First-principles data

[HSE06] monoclinic HfO2 (P21/c), hafnium-site bismuth (Bi(Hf)), net spin 1 μB at charge 0 and 0 μB at charge -1 (remark: one charge is never the lowest (negative U); such barriers missed their lab check, and real ones can be far lower): height of the crossing point above the initial-state minimum in the configuration coordinate diagram, electron capture at q = 0 = 1.90 eV, Marcus activation energy for electron capture by the defect in charge state 0 = 2.20 eV